Computed values

CaAuSb(10-10) slab (space group P63mc), slab thickness = 8.1 Å
functional: DFT-r2SCAN
conduction band minimum below the vacuum level: 3.8 eV

KGeF2Cl(010) slab (space group P21/m), slab thickness = 11.7 Å
functional: vdW-DF2
conduction band minimum below the vacuum level: 2.7 eV

ordered Ga0.5Al0.5Bi(11-20) slab (space group R3m), slab thickness = 4.5 Å
functional: DFT-PBEsol
conduction band minimum below the vacuum level: 3.7 eV

MoSn2O6(001) slab (space group P42/mnm), slab thickness = 9.7 Å
functional: DFT-HSE06
remark: doubtful: this k-mesh is coarse for a metal
conduction band minimum below the vacuum level: 4.0 eV

ordered SnS1.5Se0.5, bismuth at the selenium position in a sheet, substitution level 1/6
functional: DFT-HSE06
remark: doubtful
conduction band minimum below the vacuum level: 5.7 eV

Cd2ZnS3(10-10) slab (space group P63mc), slab thickness = 6.9 Å
functional: DFT-PBEsol
conduction band minimum below the vacuum level: 4.2 eV

Pb3S2Br2(110) slab (space group C2/m), slab thickness = 8.0 Å
functional: DFT-HSE06
conduction band minimum below the vacuum level: 3.2 eV

TiGeO4(001) slab (space group P21/c), slab thickness = 4.9 Å
functional: DFT-r2SCAN
conduction band minimum below the vacuum level: 4.5 eV

gadolinium niobate(010) slab (space group C2/c), slab thickness = 16.5 Å
functional: DFT-r2SCAN
conduction band minimum below the vacuum level: 3.5 eV

PbZnSeTe (space group P3m1), free-standing 2D crystal, layer count 1
functional: HSEsol
remark: doubtful
conduction band minimum below the vacuum level: 4.3 eV

MnSn4Te5(110) slab (space group I4), slab thickness = 13.8 Å
functional: r2SCAN+rVV10
remark: not the ground state
conduction band minimum below the vacuum level: 3.9 eV

Al6AsSb5(100) slab (space group C2), slab thickness = 12.9 Å
functional: DFT-PBEsol
conduction band minimum below the vacuum level: 4.3 eV

ordered Zr0.5Ti0.5S2, hafnium at the zirconium position in a sheet, substitution level 1/6
functional: DFT-HSE06
conduction band minimum below the vacuum level: 5.4 eV

In8Te2Se3S3, neutral selenium-on-indium antisite (site 7 of 8) in a sheet, simulation box of 32 atoms
functional: DFT-PBEsol
remark: doubtful: the cell, or its vacuum, may be too small for this result
conduction band minimum below the vacuum level: 4.7 eV

HfTe, (11-20) slab, ca. 7 Å thick
functional: DFT-HSE06
remark: doubtful: this k-mesh is coarse for a metal
conduction band minimum below the vacuum level: 3.4 eV

In2GaTeSe2 (space group Cm), free-standing 2D crystal, 2-layer
functional: HISS
remark: doubtful
conduction band minimum below the vacuum level: 3.8 eV

BaHfAs2(11-20) slab (space group R-3m), slab thickness = 4.0 Å
functional: DFT-r2SCAN
conduction band minimum below the vacuum level: 2.7 eV

Hf3Zr2Se10 (space group C2/m), sheet, 2 layers
functional: rVV10
conduction band minimum below the vacuum level: 5.2 eV

WMoSSe3 (space group P21/m), free-standing 2D crystal, 4-layer
functional: rVV10
conduction band minimum below the vacuum level: 4.0 eV

copper(II) tantalate(001) slab (space group P-1), slab thickness = 5.9 Å
functional: DFT-PBEsol
remark: not the ground state
conduction band minimum below the vacuum level: 4.0 eV

ScAgTe2(001) slab (space group P-421m), slab thickness = 9.1 Å
functional: DFT-PBEsol
conduction band minimum below the vacuum level: 4.1 eV

HgZn4STe4(100) slab (space group Imm2), slab thickness = 6.4 Å
functional: DFT-PBEsol
conduction band minimum below the vacuum level: 3.8 eV

Li2IrCl6 (space group R-3), sheet, 1 layer
functional: DFT-HSE06
remark: doubtful
conduction band minimum below the vacuum level: 6.8 eV

ordered In0.25Al0.75N(11-20) slab (space group R3m), slab thickness = 8.0 Å
functional: DFT (LDA)
conduction band minimum below the vacuum level: 4.2 eV

CdZn2SSe2(100) slab (space group I-4m2), slab thickness = 4.0 Å
functional: r2SCAN+D4
conduction band minimum below the vacuum level: 3.3 eV

Cs2SrPb2Se4(010) slab (space group C2/m), slab thickness = 8.6 Å
functional: DFT-HSE06
conduction band minimum below the vacuum level: 2.2 eV

MgCd2Te3(110) slab (space group Cmc21), slab thickness = 4.5 Å
functional: DFT-HSE06
conduction band minimum below the vacuum level: 3.0 eV

Ca2SnTe3(11-20) slab (space group P-3m1), slab thickness = 11.1 Å
functional: DFT-HSE06
conduction band minimum below the vacuum level: 3.1 eV

gallium tantalate(100) slab (space group Pna21), slab thickness = 8.4 Å
functional: DFT-PBEsol
conduction band minimum below the vacuum level: 4.7 eV

calcium peroxide(010) slab (space group Pna21), slab thickness = 5.4 Å
functional: N12-SX
conduction band minimum below the vacuum level: 1.1 eV

ZrSn4S10 (space group C2/m), free-standing 2D crystal, layer count 1
functional: EV93
conduction band minimum below the vacuum level: 5.1 eV

PbSnTe2 (space group Amm2), free-standing 2D crystal, 2-layer
functional: DFT-PBEsol
remark: doubtful
conduction band minimum below the vacuum level: 3.4 eV